First-principles data

compound & symmetry & method & remark & avg. distance from Fe to its 12 NNs [Å] & avg. distance from Co to its 12 NNs [Å] \\
\hline
monoclinic Ta2VFe2Co & C2/m & DFT (r2SCAN) & doubtful & 2.647 & 2.646 \\